Computed values

180° polarization domain wall on (21-30) in wurtzite-structure CuI, IDB* with kinks 2.5 u.c. apart, migration step = shift of the existing kinks, -3% biaxial strain ⊥ c / r2SCAN (remark: not checked against measurements; a lower form on the path isn't counted) / E_DW: -8.6 mJ/m²
wurtzite-type AlN containing O at 6.25% of anion sites and charge-balancing cation vacancies at 2.08% of cation sites, (0001) film at +1% biaxial strain, Al47N45O3 cell, single domain / r2SCAN (remark: not checked against measurements) / C11: 372 GPa / C12: 118 GPa / C13: 102 GPa / C33: 337 GPa / C44: 121 GPa
gaseous TaS2, name: tantalum disulfide / ωB97X-D3(BJ) / mode 1 harmonic frequency (3 modes sorted low to high): 169 1/cm / mode 2 harmonic frequency (3 modes sorted low to high): 558 1/cm / mode 3 harmonic frequency (3 modes sorted low to high): 575 1/cm
wurtzite GaN (space group P63mc, no. 186), Na-for-Ga substitution / r2SCAN / d_NN(Na–N) at q = -1: 2.17 Å / Na dopant offset from the lattice site at q = -1: 0.05 Å / d_NN(Na–N) at q = -2: 2.16 Å / Na dopant offset from the lattice site at q = -2: 0.01 Å
Ge–Ge scission by HF in aqueous media (germanium modeled as the GeH2(OH)–GeH3 cluster), associative attack at 1 molar etchant, with 3 more water molecules included explicitly / r²SCAN-D4/SMD//B3LYP-D4 (remark: this method missed its lab check; no saddle was found, so a constrained structure stands in for it; in ωB97M-V/SMD it lies below a neighboring minimum, so is no barrier from that side) / G_rel of the second TS (Ge–Ge bond rupture, 25 °C, zero at the isolated reactants): 134.3 kJ mol⁻¹
methylated amorphous SiO2 (a model of SiOCH), with 2.8 Si-CH3 and 1.4 OH per nm², PCl3 adsorbed, 1.45 nm² cell / r²SCAN+rVV10 (remark: one patch of a glass that a learned potential made; the slab may have a lower form) / change in the cell's dipole moment on adsorption (positive if its positive end points outward): -0.10 e Å / ZPE correction to E_ads: 0.02 eV / ΔS_ads (harmonic, 250 °C, 1 bar): -154 J/(mol K)
otherwise H-terminated Si(110), band of the umbrella of SiH3 bonded to Si (one mode per cell) at the reacting site before the step Si2H5* → SiH* + SiH4(g) (at two bonded surface atoms (Si-Si2H5 and Si-H)), in-plane cell area of 1.3 nm² / PBEsol (remark: not checked against measurements; rough, from few k-points) / per-cell infrared absorption intensity summed over x and y in the surface plane: 240 km/mol
Cu2O (space group Pn-3m, no. 224), N-for-O substitution, energetically preferred configuration in each charge state / DD-r²SCAN (remark: not checked against measurements) / charge-state transition level (1+/0) referenced to the VBM: 0.08 eV / pressure coefficient of the (+1/0) transition level relative to the valence band maximum: 0 meV/GPa / pressure coefficient of the energy separation from the (+1/0) level up to the CBM: 21 meV/GPa
clean ruthenium (0001) surface, reaction HfCp2Cl2 → C10H9Cl2Hf* + H* (by C-H scission; HfCp2Cl2 = dichlorobis(cyclopentadienyl)hafnium) at a full inhibitor layer of acetic acid (bound by AcOH → C2H3O2* + ½ H2; 7.6 per nm²), A = 1.57 nm² per cell / rev-vdW-DF2//r²SCAN+rVV10 (remark: not checked against measurements; a surface atom is drawn up, over an unknown barrier; from a constrained structure, not a true saddle) / apparent barrier (transition state vs. separated reactants): 5.83 eV / activation barrier relative to the adsorbed state: 6.22 eV / ΔE‡ shift of the TS level by the inhibitor (inhibited − uninhibited, best site on each): 7.43 eV
ReHfSi (space group P-62m, no. 189), r2SCAN-relaxed structure / r²SCAN + Boltzmann transport with a constant mean free path (remark: this method missed its lab check; so anisotropic that a polycrystal's value can lie far from the mean) / ordinary R_H at 295 K (H ∥ a, low-field limit, negative if electron-like): 13.4 ×10⁻¹⁰ m³/C / low-field ordinary Hall coefficient R_H at 295 K for B ∥ c: 27.9 ×10⁻¹⁰ m³/C / ordinary Hall effect (OHE) coefficient averaged over orientations at 295 K (weak field, negative for electrons): 18.2 ×10⁻¹⁰ m³/C
O vacancy with 2 H added, near the interface between amorphous SiO2 and the amorphous InGaZnO4 beneath it (model 2), a-SiO2 side of interface 1, d = 0.4 Å / r2SCAN (remark: one site in one model; one charge is only metastable; includes a wider rearrangement of the stack; the same calculation in HSE06 missed its lab check) / ε(+2/0) − E_VBM, a-InGaZnO4: 2.06 eV
OH-terminated amorphous HfO2 (6.7 OH nm⁻²), H2O adsorbed on a full inhibitor layer of trichloro(propyl)silane (bound by Si(nPr)Cl3 + H* → SiC3H7Cl2* + HCl; 2.5 per nm²), A = 1.19 nm² per cell / optB88-vdW//r²SCAN+rVV10 (remark: r2SCAN+rVV10 missed its lab check on layers' densities and losses; one patch of a glass that a learned potential made) / adsorption energy for molecular (undissociated) adsorption, negative if favourable: -0.71 eV
gaseous Y(C5HMe4)3 (C5HMe4 has SMILES Cc1c(C)c(C)[cH-]c1C), from the crystal with space group R-3, 2 formula units per primitive cell / rev-vdW-DF2 / dipole moment μ: 0.03 D / lowest harmonic frequency: 40 1/cm / average yttrium–carbon bond length: 2.718 Å
gaseous ZrMe(OMe), name: methoxo(methyl)zirconium / ωB97M-V//ωB97X-D3(BJ) (remark: the singlet is spin-contaminated, so the true gap may differ much; a ground state's spin is unsure) / relative electronic energy of the singlet (triplet = 0): -0.04 eV
TiSi2 (space group Fddd, no. 70), single Si self-diffusion hop by the vacancy mechanism, 2.52 Å hop along (0.25, 0.07, 0.25) in crystal coordinates, cell axes labeled in order of increasing length / r2SCAN (remark: not checked against measurements) / saddle-point energy relative to the initial state: 0.75 eV
Ga-Zn-O in the amorphous phase (Ga:Zn at. ratio 1:2), H atom (neighbours Ga at 1.65 Å (which has 3 O), Zn at 1.85 Å (4 O); nearest O at 2.84 and 2.85 Å) at an O vacancy holding one H (charge +1; as H on metal; the missing O was bonded to 2 Ga and 1 Zn; nearest metals Ga at 1.8 Å, Zn at 1.9 Å, Zn at 2.5 Å, Ga at 3.2 Å and Zn at 3.6 Å) / LAK on r²SCAN geometries (remark: such values missed their lab check, which had only other elements; a learned potential made the glass; includes a lasting rearrangement of the glass) / C_Q(²H): 0.058 MHz / quadrupolar asymmetry: 0.39
clean TiN(100), reaction ZnEt2 → C4H9Zn* + H* (by C-H scission, on the surface's metal atoms; ZnEt2 = diethylzinc), A = 1.16 nm² per cell / r²SCAN+rVV10 / d_TS(C–H) of the bond cleaved in the reaction: 1.79 Å / lower bound for the imaginary normal-mode frequency of the first-order saddle point: 850 1/cm / ZPE correction to the transition-state energy, relative to the separated reactants: -0.17 eV
orthorhombic Pca2_1 ZrO2:Y (6.25% of cation sites) with compensating vacancies on 1.56% and additional uncompensated vacancies on 3.12% of the O sites, zero pressure, one Zr30Y2O61 SQS / r²SCAN+rVV10 / cell volume normalized per cation site: 34.06 Å³ / average polar anion displacement relative to the fluorite structure: 0.267 Å
PbMg2 (space group Pnma, no. 62), DFT-r2SCAN optimised structure, b_0 < a_0 < c_0 / r²SCAN + SOC / a-axis ρ₀λ figure of merit in the constant-mean-free-path approximation: 28.5 ×10⁻¹⁶ Ω m² / (ρ₀λ)_b, constant mean free path: 28.7 ×10⁻¹⁶ Ω m² / (ρ₀λ)_c, constant mean free path: 37.2 ×10⁻¹⁶ Ω m² / resistivity times electron mean free path (same λ for all states, from the directional mean of the conductivity): 31.0 ×10⁻¹⁶ Ω m²
substitutional W at the Se site in a freestanding 2H-WSe2 monolayer under a tensile biaxial strain of 4% / HSE06 (remark: such sites, shapes and spins missed their lab check) / total spin moment, charge state +2: 0.0 Bohr magnetons / total spin moment, charge state +1: 1 Bohr magnetons / total spin moment, charge state 0: 0.0 Bohr magnetons / total spin moment, charge state -1: 1 Bohr magnetons
polar orthorhombic (Pca21) HfO2 with Mn on 3.12% of the cation sites and compensating vacancies on 1.56% of the O sites, stress-free, one quasi-random Hf31MnO63 cell, single domain, axis 1 the long one and 3 along the polarization as counted from fluorite / r²SCAN+rVV10 (remark: not checked against measurements) / piezoelectric constant e33: -1.26 C m⁻² / piezoelectric constant e31: -1.43 C m⁻² / piezoelectric constant e32: -1.41 C m⁻² / piezoelectric constant e15: -0.21 C m⁻² / piezoelectric constant e24: 0.60 C m⁻²
MoSi2 (space group I4/mmm), Au on Si's site, rich limits set by the pure elements or spontaneous vacancies, ignoring other compounds / r2SCAN (remark: not checked against measurements; may not be converged with the cell's size) / dissolution energy of Au from bulk Au (Mo-rich): 2.17 eV / dissolution energy of Au from bulk Au (Si-rich): 2.88 eV
Li–Mg pair (neutral atoms, isolated), lowest electronic state found, positive when Mg carries the partial positive charge / scalar-relativistic r²SCAN / permanent dipole moment (PDM) at R = 0.05 Å: 0.17 D / permanent dipole moment (PDM) at R = 0.07 Å: 0.42 D / permanent dipole moment (PDM) at R = 0.1 Å: 0.37 D / permanent dipole moment (PDM) at R = 0.125 Å: 0.10 D / permanent dipole moment (PDM) at R = 0.15 Å: -0.13 D / permanent dipole moment (PDM) at R = 0.2 Å: -0.39 D
bare W(110), tricarbonyl(trimethylenemethane)ruthenium adsorbed on a full inhibitor layer of acetic acid (bound by AcOH → C2H3O2* + ½ H2; 7.4 per nm²), 1.48 nm² cell, gas at 10 Pa / transition-state theory on rev-vdW-DF2//r²SCAN+rVV10 (remark: not checked against measurements; with estimated vibrations) / base-10 logarithm of the equilibrium fractional coverage of the intact adsorbate at 250 °C, without reactions: -11.5
amorphous SiOCN containing 11 atomic percent hydrogen (modeled as Si40O40N18C10H14), one H2 molecule, lowest-energy site in one cell, centered 2.55 Å from the nearest atom of the pristine glass, shortest H–H contact 2.40 Å / rev-vdW-DF2 on r²SCAN+rVV10 geometries (remark: not checked against measurements; the glass is a bond-switching model) / gas insertion energy E_ins (w.r.t. the free gas, negative for binding): -0.16 eV
Al3Pt2 (space group P-3m1, no. 164), (11-20) single crystal, transport along [0001], fully diffuse surface scattering (p = 0) / r²SCAN + a Boltzmann size-effect model (remark: not checked against measurements; its bulk resistivity comes from a calculation that missed its lab check) / resistivity at 295 K for a film thickness of 5 nm: 28.3 μΩ-cm / resistivity at 295 K for a film thickness of 10 nm: 20.4 μΩ-cm / resistivity at 295 K for a film thickness of 20 nm: 15.4 μΩ-cm
borophosphosilicate glass with three B and two P to 14 Si (modelled as Si28B6P4O75), reaction Si-O + H2O → Si-OH + H-O of one molecule with one Si-O bond, at one 1.64 Å bond picked as typical, with the attacked Si bonded to 4 O, and the leaving O to 2 Si at an angle of 128° to the bond, at the transition state / r²SCAN+rVV10 (remark: the glass is a bond-switching model; a higher saddle may lie on the way) / Bader charge on Si at the site of attack: 3.27 e / Bader charge on the leaving O atom: -1.55 e / q_Bader(O of the molecule): -1.39 e / QTAIM charge of the transferred H atom: 0.68 e
thermal ALD of CoSi on Co/Si-terminated CoSi(100) using sequential pulses of CpCo(CO)2, Si2Cl6 and H2, doses: 10 Pa for 2 s then 100 Pa for 10 s then 100 Pa for 10 s, with 5 s purges / a mean-field microkinetic model on rev-vdW-DF2 (worse than guessing on published processes) (remark: this model missed its lab check; growth from the precursor alone may be false; the model has no sink for the precursor's carbon, so any that stays limits growth; some by-products' volatility is assumed; no growth of CoSi, with solid C favoured; that may be false, as this functional puts deposition too far uphill; not yet steady) / net growth per cycle of cobalt at a deposition temperature of 100 °C: 0.00 atoms/nm² / net growth per cycle of silicon at a deposition temperature of 100 °C: 0.026 atoms/nm²
zinc-blende Si0.5Ge0.5, Co at an interstitial site, ordered alloy, ground-state structure in each charge state / HSE06 (remark: not checked against measurements) / variation in defect formation energy with Fermi level at the top of the valence band, charge state +1, isotropic volume change of -1.5%: 47 meV / variation in defect formation energy with Fermi level at the top of the valence band, charge state +1, isotropic volume change of +1.5%: -44 meV / change in defect formation energy at -2% biaxial strain in the (001) plane for charge state +1, with the Fermi level at the VBM: 181 meV / change in defect formation energy at +2% biaxial strain in the (001) plane for charge state +1, with the Fermi level at the VBM: 97 meV / strain-induced shift in formation energy for charge state q = +1 with E_F at the valence band maximum, uniaxial stress along [110], ε = -1%: 90 meV / strain-induced shift in formation energy for charge state q = +1 with E_F at the valence band maximum, uniaxial stress along [110], ε = +1%: 23 meV
AlSb (space group F-43m, no. 216), Ni at an interstitial site / r²SCAN+rVV10 with HSE06 band edges (remark: a lower state may be missing; such peaks were too low in GaN) / vertical emission energy for radiative hole capture by the -2 state: 1.21 eV
the gas-phase addition WOF4 + H2O → W(OH)2F4 / CCSD(T)//ωB97X-D3(BJ) (remark: not checked against measurements) / ΔH_rxn at 298 K: 1.3 kJ mol⁻¹
SiH2I2_ads → SiHI2_ads + H_ads on silicon-terminated Mo3Si(110) / harmonic transition-state theory on r²SCAN+rVV10//rev-vdW-DF2 (remark: the same calculation in rev-vdW-DF2 missed its lab check on barriers; it probably has a faster way to split) / log10 of the forward rate constant in s⁻¹ at 200 °C: 12.0 / log10 of the forward rate constant in s⁻¹ at 300 °C: 12.2 / log10 of the forward rate constant in s⁻¹ at 400 °C: 12.4 / log10 of the reverse rate constant in s⁻¹ at 300 °C, per site at unit coverages: 11.4 / log10 of the reactive uptake coefficient per gas-surface collision at T = 300 °C: 0.0